Calculated properties

| crystal | space group | method | remark | formation energy from the elements [eV/atom] | observed |
|---|---|---|---|---|---|
| FeCuGa<sub>2</sub> | P4/mmm, No. 123 | SevenNet-0 (machine-learned potential) | - | -0.11 | - |
| Au4Ag2In3 | C2/m | rVV10 | doubtful: it includes the strain energy of another functional's geometry | -0.05 | - |
| Sn<sub>3</sub>Te<sub>4</sub> | C2/m, No. 12 | hybrid DFT (HSE06) | - | -0.22 | - |
| VRhAu | I4mm | N12 | - | -0.13 | - |
| ordered Ta<sub>0.5</sub>Nb<sub>0.5</sub>S<sub>2</sub> | P1, No. 1 | rev-vdW-DF2 | - | -1.21 | - |
| Ag2ZnIn2S5 | Cm | DFT (PBEsol) | - | -0.50 | - |
| CuSc<sub>4</sub>AlTe<sub>8</sub> | P-42m, No. 111 | PET-OMat-S (machine-learned potential) | - | -0.74 | - |
| TiO<sub>2</sub>-II | - | vdW-DF-C09 | - | -3.40 | TiO2 (phase not stated): formation enthalpy = -939.7 kJ/mol (298.15 K) |